First-principles data

According to r2SCAN ΔSCF, an O atom (neighbours Ga at 1.84 Å (which has 4 O), Zn at 1.91 Å (4 O), In at 2.16 Å (5 O); 3.35 Å from the defect) at interstitial H (charge -1; as H on metal; nearest metals In at 1.8 Å, Zn at 2.3 Å, In at 2.8 Å, Zn at 3.0 Å and Zn at 3.1 Å) in amorphous In-Ga-Zn oxide (In:Ga:Zn = 4:2:3) (remark: not checked against measurements; a learned potential made the glass; usually not the lowest form at this charge; without the cell's charged background, about 0.2 eV higher per unit of positive charge) has a core-level O 1s binding-energy shift (relative to its element's mean in the defect-free film) of 0.58 eV. At the transition-state theory on rev-vdW-DF2//r2SCAN+rVV10 level, the reaction PhPO3H2 → C6H6O3P* + H* (by O-H scission, opening one of the surface's Si-O bonds; PhPO3H2 = phenylphosphonic acid) on amorphous SiO2 with 4.1×10¹⁴ OH/cm² (1.45 nm² cell, gas at 10 Pa) (remark: this method missed its lab check on sticking probabilities; one patch of a glass that a learned potential made; the slab has a lower form; with estimated vibrations) shows a log10 of the rate constant of the reaction from the adsorbed state in s⁻¹ (250 °C) of 1.1. According to B3LYP-D4/C-PCM with no outer waters, [Hf(H2PO2)(OH)3(H2O)2] (solvent: water) (distorted octahedral, singlet, ligand bound by 1 O; ligand, in any protonation state: hypophosphite) has a highest harmonic wavenumber of 3845 cm-1. According to r2SCAN with spin–orbit coupling + Boltzmann transport with a constant mean free path, orthorhombic rhodium zinc boride Rh8Zn5B4 (space group No. 65) (r2SCAN structure, axes c < a < b) (remark: not checked against measurements) has a transverse orbital magnetoresistance Δρ/ρ (averaged over three axes, with field times mean free path at 100 T nm) of 2.6 %, a transverse orbital magnetoresistance Δρ/ρ (averaged over three axes, with field times mean free path at 1000 T nm) of 67 %, a longitudinal orbital magnetoresistance Δρ/ρ (averaged over three axes, with field times mean free path at 100 T nm) of 1.3 % and a longitudinal orbital magnetoresistance Δρ/ρ (averaged over three axes, with field times mean free path at 1000 T nm) of 26 %. At the r²SCAN level, polar orthorhombic (Pca21) ZrO2 with Zn on 3.12% of the cation sites and compensating vacancies on 1.56% of the O sites ((111) film at 0% biaxial strain, one quasi-random Zr31ZnO63 cell) (remark: not checked against measurements) shows a mean static permittivity (at fixed strain) of 25.9, a static permittivity normal to the film (at fixed strain) of 26.1, a mean optical permittivity of 4.98, a static permittivity along the long axis a (at fixed strain) of 21.6, a static permittivity along b (at fixed strain) of 27.6 and a static permittivity along the polar axis c (at fixed strain) of 28.5. According to ωB97M-V//r2SCAN+rVV10, the reaction Ga(CH3)3(g) → Ga(CH3)2* + CH3* (dissociative adsorption) at two neighbouring rebonded atoms at a step's foot (bare Si and bare Si) on otherwise H-terminated Si(001)-(2×1) with rebonded SB steps (4.73 nm² cell) (remark: not checked against measurements) has a reaction energy (from the separated reactants to the product) of -3.35 eV. According to r2SCAN+rVV10//rev-vdW-DF2, adsorbed SiH3N(CH3)2 on W(110) (remark: the same calculation in rev-vdW-DF2 missed its lab check) has an adsorption energy (negative if bound) of -3.77 eV and a formation energy (against CH4(g), NH3(g), SiH4(g) and H2(g)) of -1.91 eV. At the PBE0-D3(BJ) level, the gas-phase reaction Ge(SiCl3)Cl3 → GeCl3 + SiCl3 shows a bond dissociation enthalpy at 298 K of 272.4 kJ/mol and a reaction entropy at 298 K and 1 bar of 188 J/(mol K). According to DD-r2SCAN, a substitutional oxygen atom paired with a substitutional nitrogen atom in cubic C (space group No. 227) (in its lowest form at each charge) has a relaxation volume (charge +1, Fermi level at the valence band top) of 1.9 Å³, a relaxation volume (charge +1, Fermi level at the conduction band bottom) of 2.7 Å³, a slope of the formation energy with tensile biaxial strain in the (001) plane (charge +1, Fermi level at the valence band top) of -97 meV/%, a slope of the formation energy with tensile strain under uniaxial stress along [110] (charge +1, Fermi level at the valence band top, minimum over orientations) of -161 meV/% and a slope of the formation energy with tensile strain under uniaxial stress along [110] (charge +1, Fermi level at the valence band top, maximum over orientations) of 65 meV/%. According to r²SCAN, heavily antimony-doped β-Ga2O3 (C2/m) with dopants occupying 4.17% of the gallium sites (1.6×10²¹ atoms/cm³) (periodic array of neutral dopants, site beside 6 O, at the undoped r2SCAN lattice, site symmetry m, no spin-orbit coupling) (remark: not checked against measurements; another form is close in energy, and other methods may prefer it; the conduction band edge is ill-defined) has a shift on doping of the lowest level into which the conduction band edge splits of -1.044 eV, a spectral weight of the lowest level into which the conduction band edge splits of 48 %, a shift on doping of the second-lowest level into which the conduction band edge splits of 0.624 eV and a spectral weight of the second-lowest level into which the conduction band edge splits of 51 %. At the r2SCAN on PBEsol geometries level, randomly placed Ge atoms on Si sites in cubic nickel silicide NiSi2 (space group No. 225) (2.9 per 100 lattice sites, or 4% of the Si sites) shows a density of states at the Fermi level of 0.27 states/(eV atom). At the rev-vdW-DF2 level, the reaction CH3C(C)CHC(C)CH3* + O* → CH3C(C)CHC(C)CH2* + OH* on Ru(0001) (remark: the barrier may be too low, as DFT didn't follow the whole path) shows a C-H distance in the transition state (breaking bond) of 1.54 Å, a H-O distance in the transition state (forming bond) of 1.12 Å, a magnitude of the transition state's imaginary frequency (rigid slab) of 778 cm-1, a net Bader charge on the adsorbate in the transition state of -1.48 e and a zero-point correction to the forward barrier of -0.13 eV.